First-principles data

According to DD-r2SCANH, tetragonal WO3 in P4/ncc, #130 has a theoretical largest gap near EF of 2.589 eV and a theoretical occupied-unoccupied gap of 2.589 eV. Experimentally, WO3 (P21/c) has a band gap of 2.6 eV. At the PET-MAD-S 1.6 (machine-learned potential) level, the (110) surface of BaSc4Al5 in P4/mmm (9.8 Å film) shows a surface energy of 1.06 J/m². According to HSE, V3Al2C in P4132 (remark: doubtful: it includes the strain energy of another functional's geometry) has a formation enthalpy of -0.52 eV atom⁻¹. According to SevenNet-0 (machine-learned potential), a neutral Ta vacancy (6-fold site) in Ta4B3Sn in P63/mmc (48-atom cell, from the pure elements) has a formation energy of 5.01 eV. According to r2SCAN+D3(BJ), 1T-SiTe2 in P-3m1 has an a-axis length of 3.778 Å and a lattice parameter c of 6.751 Å. According to GGA-PBEsol, indium replacing magnesium in orthorhombic RhMg2Ca in Pnma, #62 (1/16 substitution) has an electronic DOS in a window of about ±0.4 eV centered on the Fermi energy of 0.496 states/eV per atom. According to GGA-PBEsol, rhombohedral SnPb3O6 in R-3, #148 has a theoretical band-gap energy of 0.86 eV. At the PET-OMat-S (machine-learned potential) level, the (001) surface plane of orthorhombic CrHf2N3 in Immm, #71 (18.4 Å thick) shows a surface energy of 2.24 J/m². According to r²SCAN, tetragonal Pt2W5Ta in P-4m2, #115 has an average volume per atom of 16.0 Å³/atom. At the r²SCAN level, silver replacing bismuth in cubic BiZr6Sb in Pm-3, #200 (1/4 substitution) shows a ΔE_sub of 0.96 eV. At the HISS level, the (110) surface of MnPd4Cu4 in I4/mmm (11.1 Å film) (remark: doubtful: it includes the strain energy of another functional's geometry) shows a surface energy of 1.38 J/m². At the GGA-PBEsol level, a (100)-oriented film of Ga3Ta5 (~10 Å thick, outermost Ga replaced by Ge) shows an electronic DOS in a window of about ±0.2 eV centered on the Fermi energy of 0.710 states/eV per atom. According to HSE06+D3, a two-dimensional crystal of trigonal CdPb2I6 in P-31m, #162 (2 layers thick) has a theoretical smallest direct gap of 3.402 eV. At the CHGNet 0.3.0 (machine-learned potential) level, monoclinic Au2TaZr7C4As2 in Cm, #8 (large pair separation) (remark: doubtful: the cell, or its vacuum, may be too small for this result) shows a pair interaction energy (negative = attractive) of 0.035 eV. At the AM05 level, trigonal Zn3AuRhIrZr3 in P3, #143 shows an electronic DOS in a window of about ±0.4 eV centered on the Fermi energy of 0.608 states/eV per atom. According to BEEF-vdW, a (010) film of Sc3As2S (about 8 Å thick) has a work function φ of 3.71 eV. According to GGA-PBEsol, orthorhombic Al5Pt2Co2Ru in Amm2, #38 has a formation enthalpy of -0.77 eV atom⁻¹. At the LDA level, a neutral O interstitial in Ga6AlAsSb6 in R3m (42-atom cell) shows an electronic DOS in a window of about ±0.4 eV centered on the Fermi energy of 0.137 states/eV per atom. At the GGA-PBEsol level, a neutral Tb vacancy in TbCuSi in P63/mmc (24-atom cell) shows a mean outward displacement of first-shell atoms from the defect site of -0.026 Å and a largest displacement of a host atom of 0.060 Å. According to HSEsol, the (010) surface plane of monoclinic ZnCdMg2S4 in Cm, #8 (9.9 Å thick) has an ionization energy of 6.91 eV. At the HISS level, rhombohedral HfSr4O6 in R-3c, #167 shows a theoretical largest gap near EF of 6.182 eV and a theoretical occupied-unoccupied gap of 6.182 eV. According to GW (G0W0 from r2SCAN), a neutral Hf vacancy (site 1 of 2) in Hf3PtSe8 in C2/m (36-atom cell) (remark: doubtful) has a theoretical largest gap near EF of 0.725 eV. At the HSE level, aluminum replacing zinc (site 3 of 3) in trigonal Zn3Hg4CdS8 in P3m1, #156 (1/9 substitution) (remark: doubtful: it includes the strain energy of another functional's geometry) shows a ΔE_sub of 0.32 eV. At the SOGGA level, neutral interstitial gallium in orthorhombic GaPd2Sc2 in Immm, #71 (30-atom supercell, referenced to the pure elements) (remark: doubtful: it includes the strain energy of another functional's geometry) shows a formation energy of -0.48 eV. At the r²SCAN level, the (100) surface plane of tetragonal AuNi2Hf2 in P4/mbm, #127 (3.5 Å thick) shows a surface energy of 2.10 J/m². At the LDA level, trigonal RhHfP in P31m, #157 shows an electronic DOS in a window of about ±0.4 eV centered on the Fermi energy of 0.480 states/eV per atom. According to BEEF-vdW, monoclinic W2NbS4Te2 in Cm, #8 (remark: doubtful: it includes the strain energy of another functional's geometry) has a formation enthalpy of -0.64 eV atom⁻¹. At the HSE level, orthorhombic InTiHf3 in Cmcm, #63 shows an incompressibility of 108 GPa. At the GGA-PBEsol level, the (010) surface plane of orthorhombic CuPt2Co2 in Imm2, #44 (3.6 Å thick) shows a theoretical band-gap energy of 0.00 eV. At the HSE level, Sr6Au9Ag3Al10Cd2 in P2 (close pair) shows an electronic DOS in a window of about ±0.4 eV centered on the Fermi energy of 0.403 states/eV per atom. At the HSE level, the (0001) surface plane of hexagonal AlCu3 in P6_3/mmc, #194 (8.4 Å thick) shows a theoretical band-gap energy of 0.00 eV. At the r²SCAN level, V substituting for Sc (4-fold site) in Sc5Co2Te in Fmmm (1 in 20) shows an a-axis length of 9.494 Å, a b-axis lattice constant of 9.586 Å, a lattice parameter c of 13.76 Å, an avg. dopant–NN distance (4 neighbors) of 2.326 Å and a relative change in volume per atom of -1.473 %.